With r²SCAN ΔSCF on r²SCAN+rVV10 geometries, we obtain for an O atom (in C4FeO4; bonded to C; O-C 1.14 Å; one of 2 alike) of the adsorbed product of the step Fe(CO)5 → Fe(CO)4* + CO on α-cristobalite SiO2(101) with 4.9 single silanols per nm² (coverage 0.61 per nm²) (remark: its lab check passed, but had no case like this; the product may have lower forms) an initial-state contribution to the substrate-referenced oxygen 1s binding-energy shift of 1.75 eV. With PBEsol ΔSCF on HSE06 geometries, we obtain for an O atom (bonded to 2 Si at 1.60 to 1.76 Å with an angle of 116°; 2.9 Å from the defect's centre; 0.4 Å into the amorphous SiO2 from the interface at the C face (000-1) of 4H-SiC) at a Si vacancy (charge -1; spin moment 1 μB; 1.4 Å into the 4H-SiC from the interface at the C face (000-1) of 4H-SiC) in a stack of SiO2/4H-SiC (polar faces) (remark: atoms' shifts narrowly missed their lab check; one small model of the interface; atoms move off their sites) a contribution of initial-state effects to the oxygen 1s XPS shift compared with the same atom without the defect of -1.75 eV and a final-state contribution to the O 1s core-level shift relative to the same atom without the defect of -0.07 eV. Calculations on an O atom (bonded to O, and to P of the surface) of intact adsorbed O2 on pristine InP(110) (coverage 0.68 per nm²) with r²SCAN ΔSCF on r²SCAN+rVV10 geometries (remark: not checked against measurements; a bond of the surface opens) yield an initial-state term of ΔEB(O 1s) relative to O attached to 2 H in H2O gas of 2.19 eV. Calculations on an O atom (in C5H7O2; bonded to C, and to Si of the surface; one of 2 alike) of reacted acetylacetone (enol) (split into C5H7O2 (on Si) and H (on N)) on bare β-Si3N4(10-10) (coverage 0.76 per nm²) with r²SCAN ΔSCF on r²SCAN+rVV10 geometries (remark: not checked against measurements; other products may be lower) yield an initial-state part of the O 1s shift (relative to O bonded to C in gaseous Hacac) of 3.01 eV. Calculations on an added O atom (bonded to 4 Ga at 1.98 to 2.22 Å; 1.4 Å into the GaN from the interface at the Ga face (0001) of GaN) at an N vacancy with added O (charge 0; spin moment 1 μB; 1.4 Å into the GaN from the interface at the Ga face (0001) of GaN) in a stack of SiO2/GaN (polar faces) with PBEsol ΔSCF on HSE06 geometries (remark: atoms' shifts narrowly missed their lab check; one small model of the interface; includes this model's interface dipole) yield an initial-state O 1s CLS vs. the mean line of the defect-free a-SiO2 interior of 1.89 eV and an O 1s CLS, screening part (ref. mean line inside defect-free a-SiO2) of -2.12 eV.